DFT results

At the ωB97M-V//ωB97X-D3(BJ) level, the gas-phase dissociative electron attachment e⁻ + HfCpCl → HfCp⁻ + Cl (remark: not checked against measurements; a ground state's spin is unsure; spin-contaminated) shows a 0 K thermochemical limit for the reaction of 5.28 eV.

At the ωB97M-V//ωB97X-D3(BJ) level, the gas-phase dissociative ionization e⁻ + AlCl2(OCH2CF3) → AlCl2⁺ + OCH2CF3 + 2 e⁻ (remark: not checked against measurements) shows a 0 K thermochemical limit for the reaction of 12.82 eV.

At the B2GP-PLYP-D3(BJ)//ωB97X-D3(BJ) level, the gas-phase ion-pair formation e⁻ + CuCl(NMe3) → Cu(NMe3)⁺ + Cl⁻ + e⁻ (remark: not checked against measurements) shows a 0 K thermochemical limit for the reaction of 7.03 eV.

At the PBE0-D3(BJ)//ωB97X-D3(BJ) level, the gas-phase dissociative electron attachment e⁻ + Mo(O)MeCl → Mo(O)Me + Cl⁻ (remark: not checked against measurements) shows a 0 K thermochemical limit for the reaction of 1.11 eV.

According to r²SCAN-D4//ωB97X-D3(BJ), the gas-phase ion-pair formation e⁻ + Ge(SiMe3)Cl3 → GeCl3⁻ + SiMe3⁺ + e⁻ (remark: not checked against measurements) has a 0 K thermochemical limit for the reaction of 5.76 eV.

At the r²SCAN-D4//ωB97X-D3(BJ) level, the gas-phase dissociative ionization e⁻ + Ir(O)H → IrO + H⁺ + 2 e⁻ (remark: not checked against measurements; a ground state's spin is unsure) shows a 0 K thermochemical limit for the reaction of 16.94 eV.

At the ωB97M-V//ωB97X-D3(BJ) level, the gas-phase dissociative electron attachment e⁻ + SiMe2(OMe) → SiMe2⁻ + OCH3 (remark: not checked against measurements) shows a 0 K thermochemical limit for the reaction of 3.27 eV.

According to CCSD(T)//ωB97X-D3(BJ), the dissociative (e,2e) ionization of gas-phase WO2(NH2)2 to NH2⁺ and neutral WO2(NH2) (remark: not checked against measurements) has a 0 K thermochemical limit for the reaction of 15.40 eV.